r²SCAN-D4/SMD//B3LYP-D4 predicts that the aqueous cleavage of the Si-Si bond of SiH(SiH3)2-SiH3 (a cluster model of silicon) by OH⁻ (1 further explicit water, etchant at 1 mol/L, associative path) (remark: this method missed its lab check; the change with temperature is unreliable; with so few waters the barrier may be far off) has a log10(k_Eyring/s⁻¹) per bond at 80 °C with 1 mol/L etchant of 6.6.
ωB97M-V/C-PCM//B3LYP-D4 gives the aqueous cleavage of the Si-O bond of Si(OH)3-OH by F⁻ (1 further explicit water, etchant at 1 mol/L, associative path) (remark: this method missed its lab check; the change with temperature is unreliable; with so few waters the barrier may be far off) a log10(k_Eyring/s⁻¹) per bond at 80 °C with 1 mol/L etchant of 4.2.
ωB97M-V/C-PCM//B3LYP-D4 gives the aqueous etching reaction in which HF acts with HCl to split the Si–N bond of Si(OH)3-NHSi(OH)3 (a model cluster for Si3N4) (associative reaction path, 1 M etchant as a preformed complex, 3 added explicit waters) (remark: this method missed its lab check; the change with temperature is unreliable; ωB97M-V's Si-N barriers are far below those from measured etch rates) a log₁₀(k_TST/s⁻¹) per bond (80 °C, [preassociated etchant] = 1 M) of 10.5.
ωB97M-V/C-PCM//B3LYP-D4 gives aqueous-phase scission of the silicon–oxygen bond in Si(OSiH3)(OH)2-OSiH3 (a molecular model for SiO2) by the OH⁻ ion (plus 6 explicit H2O, etchant conc. 1 M, proceeding associatively) (remark: this method missed its lab check; the change with temperature is unreliable) a log10(k_Eyring/s⁻¹) per bond at 80 °C with 1 mol/L etchant of 3.3.
ωB97M-V/C-PCM//B3LYP-D4 predicts that the aqueous cleavage of the Ge-Ge bond of Ge(OH)-Ge at a corner of a ten-atom cage cut from germanium and capped with H, as on a (111) face (a cluster model of germanium) by F⁻ (3 further explicit waters, etchant at 1 mol/L, direct path with no adduct) (remark: this method missed its lab check; the change with temperature is unreliable; ωB97M-V's barriers for Ge and SiGe are far above those from measured etch rates) has a log10(k_Eyring/s⁻¹) per bond at 80 °C with 1 mol/L etchant of -8.4.
LC-ωPBE-D3(BJ)/SMD//B3LYP-D4 gives Si–N bond rupture upon HF attack on the silicon nitride model compound SiF3-N(SiH3)2 in aqueous media (plus 6 explicit H2O, etchant conc. 1 M, proceeding associatively) (remark: this method missed its lab check; the change with temperature is unreliable; ωB97M-V's Si-N barriers are far below those from measured etch rates) a log10(k_Eyring/s⁻¹) per bond at 80 °C with 1 mol/L etchant of 6.5.
PBE0-D3(BJ)/SMD//B3LYP-D4 gives aq. H2O2 oxidation of Ge(SiH3)(OH)2-SiH3 (Ge-Si bond, SiGe cluster model) (1 extra explicit H2O, etchant concentration 1 mol/L, multi-step oxidative route) (remark: this method missed its lab check; the change with temperature is unreliable; ωB97M-V's barriers for Ge and SiGe are far above those from measured etch rates) a log10(k_Eyring/s⁻¹) per bond at 80 °C with 1 mol/L etchant of -1.8.
r²SCAN-D4/SMD//B3LYP-D4 predicts that the aqueous cleavage of the Zn-Se bond of Zn(OH)(H2O)2-SeH (a cluster model of ZnSe) by H3PO4 (3 further explicit waters, etchant at 1 mol/L, a path on which the metal first binds the new group) (remark: this method missed its lab check; the change with temperature is unreliable; the metal has fewer neighbors than in many solids, so may react far more easily than its film; the metal may hold too few waters; ωB97M-V's barriers on metals are below measured ones) has a log10(k_Eyring/s⁻¹) per bond at 80 °C with 1 mol/L etchant of 5.7 and a log10(k_Eyring/s⁻¹) per bond at 160 °C with 1 mol/L etchant of 7.2.
r²SCAN-D4/SMD//B3LYP-D4 gives the aqueous cleavage of the Zr-O bond of Zr(OH)3-OZr(OH)3 (a cluster model of ZrO2) by acid hydrolysis with H3O⁺ (4 further explicit waters, etchant at 1 mol/L, hydrolysis) (remark: this method missed its lab check; the change with temperature is unreliable; the metal has fewer neighbors than in many solids, so may react far more easily than its film; the metal may hold too few waters; ωB97M-V's barriers on metals are below measured ones; forms with a further bridge, which can be much lower, were left out) a log10(k_Eyring/s⁻¹) per bond at 80 °C with 1 mol/L etchant of 5.7 and a log10(k_Eyring/s⁻¹) per bond at 160 °C with 1 mol/L etchant of 6.9.
ωB97M-V/C-PCM//B3LYP-D4 gives the two-HF pathway for Si–N cleavage of the silicon nitride model cluster Si(NH2)2(OH)-NH2 in water (associative reaction path, 1 M etchant as a preformed complex, 3 added explicit waters) (remark: this method missed its lab check; the change with temperature is unreliable; ωB97M-V's Si-N barriers are far below those from measured etch rates) a log₁₀(k_TST/s⁻¹) per bond (80 °C, [preassociated etchant] = 1 M) of 6.4.
ωB97M-V/C-PCM//B3LYP-D4 predicts that NH3-mediated water attack that cleaves the Si–O bond of Si(CH3)2(OH)-OSi(OH)3 (a molecular model of a low-κ organosilicate) in aqueous solution (plus 3 explicit H2O, etchant conc. 1 M, proceeding associatively) (remark: this method missed its lab check; the change with temperature is unreliable) has a log10(k_Eyring/s⁻¹) per bond at 80 °C with 1 mol/L etchant of -2.8.
r²SCAN-D4/SMD//B3LYP-D4 gives aqueous-phase rupture of the Hf–N linkage in Hf(OH)3-NHHf(OH)3, a molecular model of surface-oxidised hafnium nitride, by HF together with H3O⁺ (microsolvated by 3 additional H2O, c(preassociated etchant) = 1 mol/L, entering ligand first adds to the metal center) (remark: this method missed its lab check; the change with temperature is unreliable; the metal has fewer neighbors than in many solids, so may react far more easily than its film; the metal may hold too few waters; ωB97M-V's barriers on metals are below measured ones; forms with a further bridge, which can be much lower, were left out) a log₁₀(k_TST/s⁻¹) per bond (80 °C, [preassociated etchant] = 1 M) of 4.5.
ωB97M-V/C-PCM//B3LYP-D4 predicts that the reaction of HF in water that breaks the Si-O bond of SiH(CH3)2-OSiH3 (cluster model of a silylated oxide or low-k film) (plus 3 explicit H2O, etchant conc. 1 M, proceeding associatively) (remark: this method missed its lab check; the change with temperature is unreliable) has a log10(k_Eyring/s⁻¹) per bond at 80 °C with 1 mol/L etchant of -3.1.
LC-ωPBE-D3(BJ)/SMD//B3LYP-D4 predicts that attack of H2O2 on the oxidized zirconium nitride surface model ZrF3-NH2 in water that cleaves Zr–N and leaves O–O intact (plus 3 explicit H2O, etchant conc. 1 M, route beginning with attachment of the incoming group to the metal) (remark: this method missed its lab check; the change with temperature is unreliable; the metal has fewer neighbors than in many solids, so may react far more easily than its film; the metal may hold too few waters; ωB97M-V's barriers on metals are below measured ones) has a log10(k_Eyring/s⁻¹) per bond at 80 °C with 1 mol/L etchant of 4.6.
r²SCAN-D4/SMD//B3LYP-D4 predicts that the aqueous cleavage of the Si-Si bond of Si(SiH3)3-SiH3 (a cluster model of silicon) by NH2O⁻ (3 further explicit waters, etchant at 1 mol/L, associative path) (remark: this method missed its lab check; the change with temperature is unreliable) has a log10(k_Eyring/s⁻¹) per bond at 80 °C with 1 mol/L etchant of -2.3.
PBE0-D3(BJ)/SMD//B3LYP-D4 gives the aqueous oxidation of the Si-Si bond of Si(AsH2)(SiH3)(OH)-SiH3 (a cluster model of silicon with arsenic) by H2O2 (3 further explicit waters, etchant at 1 mol/L, multistep oxidation) (remark: this method missed its lab check; the change with temperature is unreliable) a log10(k_Eyring/s⁻¹) per bond at 80 °C with 1 mol/L etchant of -1.1.
r²SCAN-D4/SMD//B3LYP-D4 gives the aqueous cleavage of the Si-Si bond of SiH(SiH3)2-SiH3 (a cluster model of silicon) by F⁻ (3 further explicit waters, etchant at 1 mol/L, associative path) (remark: this method missed its lab check; the change with temperature is unreliable) a log10(k_Eyring/s⁻¹) per bond at 80 °C with 1 mol/L etchant of -5.6.
ωB97M-V/C-PCM//B3LYP-D4 gives acid hydrolysis of the Sn–O bond in the SnO2 cluster model Sn(OH)3-OSn(OH)3 by aqueous H3O⁺ (explicit solvation by 2 extra waters, 1 molar etchant, hydrolytic mechanism) (remark: this method missed its lab check; the change with temperature is unreliable; rough, as its top isn't a saddle; the metal has fewer neighbors than in many solids, so may react far more easily than its film; the metal may hold too few waters; ωB97M-V's barriers on metals are below measured ones; forms with a further bridge, which can be much lower, were left out) a log10(k_Eyring/s⁻¹) per bond at 80 °C with 1 mol/L etchant of 3.5 and a log10(k_Eyring/s⁻¹) per bond at 160 °C with 1 mol/L etchant of 5.1.
PBE0-D3(BJ)/SMD//B3LYP-D4 predicts that the wet-etch step in which aqueous F⁻ breaks the Ga-O bond of the Ga2O3 cluster model GaF2(H2O)-OGa(OH)2(H2O) (plus 3 explicit H2O, etchant conc. 1 M, route beginning with attachment of the incoming group to the metal) (remark: this method missed its lab check; the change with temperature is unreliable; the metal has fewer neighbors than in many solids, so may react far more easily than its film; the metal may hold too few waters; ωB97M-V's barriers on metals are below measured ones; forms with a further bridge, which can be much lower, were left out) has a log10(k_Eyring/s⁻¹) per bond at 80 °C with 1 mol/L etchant of 8.7.
r²SCAN-D4/SMD//B3LYP-D4 gives the Si(CF3)(OH)2-OSiH3 cluster (modelling a low-k film or a silane monolayer) undergoing Si-O bond cleavage by HF2⁻ in water (plus 3 explicit H2O, etchant conc. 1 M, proceeding associatively) (remark: this method missed its lab check; the change with temperature is unreliable) a log10(k_Eyring/s⁻¹) per bond at 80 °C with 1 mol/L etchant of 8.4.
ωB97M-V/C-PCM//B3LYP-D4 predicts that aq. H2SO5 oxidation of GeH(SiH3)2-SiH3 (Ge-Si bond, SiGe cluster model) (3 extra explicit H2O, preassociated etchant at 1 mol/L, concerted oxidation) (remark: this method missed its lab check; the change with temperature is unreliable; probably too high, as this functional overestimates saddles with a long O-O bond; ωB97M-V's barriers for Ge and SiGe are far above those from measured etch rates) has a log₁₀(k_TST/s⁻¹) per bond (80 °C, [preassociated etchant] = 1 M) of -9.4 and a log₁₀(k_TST/s⁻¹) per bond (130 °C, [preassociated etchant] = 1 M) of -7.7.
LC-ωPBE-D3(BJ)/SMD//B3LYP-D4 gives Ge–Si bond oxidation by aqueous H2O2/HCl in the Ge(SiH3)2(OH)-SiH3 cluster model of SiGe (nonconcerted oxidation, 3 additional explicit H₂O, 1 M preformed etchant complex) (remark: this method missed its lab check; the change with temperature is unreliable; ωB97M-V's barriers for Ge and SiGe are far above those from measured etch rates) a log₁₀(k_TST/s⁻¹) per bond (80 °C, [preassociated etchant] = 1 M) of -5.9.
ωB97M-V/C-PCM//B3LYP-D4 gives the aqueous cleavage of the Ge-O bond of Ge(SiH3)3-OH (a cluster model of SiGe) by HF with H3O⁺ (3 further explicit waters, etchant at 1 mol/L, its parts already together, associative path) (remark: this method missed its lab check; the change with temperature is unreliable; rough, as its top isn't a saddle) a log₁₀(k_TST/s⁻¹) per bond (80 °C, [preassociated etchant] = 1 M) of 7.1.
ωB97M-V/C-PCM//B3LYP-D4 predicts that the aqueous-phase water attack that cleaves the Si-C bond of a low-k carbon-doped oxide model (the SiF3-CH3 cluster) (6 additional explicit water molecules, pure water, associative mechanism) (remark: this method missed its lab check; the change with temperature is unreliable) has a per-bond log10 TST rate (rate in s⁻¹) in water alone at T = 80 °C of -10.8 and a per-bond log10 TST rate (rate in s⁻¹) in water alone at T = 160 °C of -8.2.